{"formula": "NdBiO2Te", "sg": "P21/m", "xc": "DFT-HSE06", "E_onset (α = 10 μm⁻¹) [eV]": 2.644, "R(589 nm) [%]": 25.10, "real refractive index (589 nm)": 3.008, "589 nm extinction coefficient": 0.000, "real refractive index (193 nm)": 2.506, "193 nm extinction coefficient": 2.283}
{"formula": "MgHf2O5", "sg": "Cmcm", "case": "on the lattice of MgNb2O5", "xc": "DFT-r2SCAN", "E_onset (α = 10 μm⁻¹) [eV]": 6.021, "R(589 nm) [%]": 10.32, "real refractive index (589 nm)": 1.947, "589 nm extinction coefficient": 0.000, "real refractive index (193 nm)": 2.788, "193 nm extinction coefficient": 0.555}
{"formula": "NaBrF2", "sg": "R-3m, rhombohedral", "xc": "DFT-PBEsol", "E_onset (α = 10 μm⁻¹) [eV]": 4.971, "R(589 nm) [%]": 7.336, "real refractive index (589 nm)": 1.743, "589 nm extinction coefficient": 0.001}
{"formula": "ordered Ba0.5Ca0.5Al2O4", "sg": "Pm, monoclinic", "case": "-2.25% (100) biaxial strain", "xc": "SCAN", "E_onset (α = 10 μm⁻¹) [eV]": 5.961, "R(589 nm) [%]": 8.518, "real refractive index (589 nm)": 1.824, "589 nm extinction coefficient": 0.000, "real refractive index (193 nm)": 2.141, "193 nm extinction coefficient": 0.262}
{"formula": "Ca3P2", "sg": "P6_3/mmc, hexagonal", "xc": "DSH", "E_onset (α = 10 μm⁻¹) [eV]": 3.365, "R(589 nm) [%]": 18.12, "real refractive index (589 nm)": 2.482, "589 nm extinction coefficient": 0.000, "real refractive index (193 nm)": 1.911, "193 nm extinction coefficient": 1.689}
{"formula": "La2PbSnO6", "sg": "R3", "xc": "DFT-r2SCAN", "E_onset (α = 10 μm⁻¹) [eV]": 3.458, "R(589 nm) [%]": 15.29, "real refractive index (589 nm)": 2.285, "589 nm extinction coefficient": 0.000, "real refractive index (193 nm)": 2.239, "193 nm extinction coefficient": 1.282}
{"formula": "LiICl2", "sg": "P6_3/mmc, hexagonal", "case": "at p = 0.5 GPa", "xc": "DFT-PBEsol", "E_onset (α = 10 μm⁻¹) [eV]": 3.164, "R(589 nm) [%]": 17.37, "real refractive index (589 nm)": 2.426, "589 nm extinction coefficient": 0.079, "real refractive index (193 nm)": 1.668, "193 nm extinction coefficient": 0.184}
{"formula": "zinc-blende Si0.5Sn0.5", "xc": "DFT-HSE06", "E_onset (α = 10 μm⁻¹) [eV]": 2.078, "R(589 nm) [%]": 44.54, "real refractive index (589 nm)": 4.953, "589 nm extinction coefficient": 0.534, "real refractive index (193 nm)": 0.823, "193 nm extinction coefficient": 2.585}